First-principles data

- strontium rhodium arsenide (SrRh2As2) (space group P21/c, monoclinic): HSE DOS within ~0.4 eV of EF 0.267 states/eV per atom
- Sr3Pd7In2 intermetallic (space group C2/m, monoclinic), neutral vacancy on the Pd sublattice (6-fold site), supercell of 36 atoms: HISS DOS within ~0.4 eV of EF 0.342 states/eV per atom
- LaScAgGa (space group F-43m): HSE12 DOS within ~0.4 eV of EF 0.515 states/eV per atom
- Cu4Sn3Bi intermetallic (space group Pmm2, orthorhombic), Sb dopant on a Sn site (site 3 of 3), with 16.7% antimony: BEEF-vdW DOS within ~0.4 eV of EF 0.387 states/eV per atom
- zirconium niobium molybdenum nitride (ZrNbMoN3) (space group P-3m1, trigonal), Sn dopant on a Mo site, 1 of 8 replaced: r2SCAN+D3(BJ) DOS within ~0.4 eV of EF 0.379 states/eV per atom
- Ta5Al3C (space group P-31m), Zn substituting for Al, 1 in 18: r²SCAN DOS within ~0.4 eV of EF 0.387 states/eV per atom
- B2 CoFe (space group Pm-3m), Sc substituting for Co, 12.5% Sc: HSE DOS within ~0.4 eV of EF 0.307 states/eV per atom, DOS spin polarization near EF -19.81 %, net μ_spin per cell 35.42 μ_B, largest single-site spin moment (m_max) 3.215 μ_B
- TiSn3SAsSe6 (space group Pm, monoclinic), middle impurity pair: HISS DOS within ~0.4 eV of EF 0.172 states/eV per atom
- barium zirconium oxide (Ba3Zr2O6) (space group I4/mmm, tetragonal), neutral vacancy on the Ba sublattice (8-fold site), supercell of 33 atoms: M11-L (remark: doubtful: the average over energy may be far from the value at the Fermi level itself, and can even change the other way) DOS within ~0.4 eV of EF 0.177 states/eV per atom
- Co2FeSi (space group Fm-3m), Cd substituting for Fe, 1 in 8: r²SCAN DOS within ~0.4 eV of EF 0.187 states/eV per atom, DOS spin polarization near EF 62.09 %, net μ_spin per cell 42 μ_B, largest single-site spin moment (m_max) 3.085 μ_B
- Y8As3Te4S (space group R-3m), Cl substituting for Te (site 2 of 2), 25% Cl: HSE DOS within ~0.4 eV of EF 0.324 states/eV per atom
- zirconium molybdenum nitride (Zr3Mo3N4) (space group R32, rhombohedral), neutral interstitial H atom, supercell of 40 atoms: r²SCAN DOS within ~0.4 eV of EF 0.479 states/eV per atom
- Y8NSe3S3 (space group R-3m, rhombohedral), neutral S-on-Se antisite defect, supercell of 30 atoms: HSE DOS within ~0.4 eV of EF 0.296 states/eV per atom
- strontium titanium ruthenium oxide (Sr2TiRuO6) (space group Fm-3m, cubic), La dopant on a Sr site, 1 of 8 replaced: HSE DOS within ~0.4 eV of EF 0.060 states/eV per atom, DOS spin polarization near EF -100 %, net μ_spin per cell 7 μ_B, largest single-site spin moment (m_max) 1.141 μ_B
- La2IrPt3Ga4 (space group P-4m2), neutral La vacancy, 30-atom cell: BEEF-vdW DOS within ~0.4 eV of EF 0.562 states/eV per atom
- NbW3S6Se2 (space group Imm2, orthorhombic), Mo dopant on a W site (next to 6 S), 1 of 6 replaced: vdW-DF3-opt2 DOS within ~0.4 eV of EF 0.284 states/eV per atom
- ScHfPtPd intermetallic (space group F-43m, cubic), neutral Pt-on-Hf antisite defect, supercell of 32 atoms: MVS DOS within ~0.4 eV of EF 0.606 states/eV per atom
- palladium telluride (Pd3Te4) (space group C2/m, monoclinic), I dopant on a Te site (4-fold site), 1 of 16 replaced: r²SCAN DOS within ~0.4 eV of EF 0.511 states/eV per atom
- magnesium vanadium phosphide (MgV6P4) (space group P-6m2, hexagonal), Se dopant on a P site (6-fold site), 1 of 12 replaced: GGA-PBEsol DOS within ~0.4 eV of EF 0.823 states/eV per atom
- Zr3Pd2Al (space group P4/mmm), Ta substituting for Zr (next to 4 Al, 4 Pd and 4 Zr), 1 in 12: HSE DOS within ~0.4 eV of EF 0.708 states/eV per atom
- CuIn2Bi2 intermetallic (space group C2/c, monoclinic), Cd dopant on an In site, 1 of 12 replaced: GGA-PBEsol DOS within ~0.4 eV of EF 0.392 states/eV per atom
- Ti4Mo5 intermetallic (space group Fmmm, orthorhombic): r²SCAN DOS within ~0.4 eV of EF 1.160 states/eV per atom
- scandium palladium germanide (ScPdGe) (space group P31m, trigonal), Si dopant on a Ge site (next to 6 Pd and 3 Sc), 1 of 9 replaced: r²SCAN DOS within ~0.4 eV of EF 0.504 states/eV per atom
- Heusler TiCo2Al, Sn dopant on an Al site, 1 of 8 replaced: GGA-PBEsol DOS within ~0.4 eV of EF 0.569 states/eV per atom, DOS spin polarization near EF 36.25 %, net μ_spin per cell 8.85 μ_B, largest single-site spin moment (m_max) 0.729 μ_B